gaseous InF2(NMe2) / rev-vdW-DF2//r2SCAN+rVV10 (remark: only r2SCAN+rVV10 has a lab check's verdict) / E(dimer) − 2E(monomer), per dimer: -2.37 eV